Formula, Space group, Method, Mass per unit volume [g/cm^3], Average nearest-neighbour interatomic distance [Å], a [Å], Lattice parameter c [Å], Mean As-site bond distance (CN = 3) [Å]
Ag3AsS3Te, "R3m, #160", HSE06 hybrid DFT, 3.643, 2.400, 9.589, 10.69, 2.177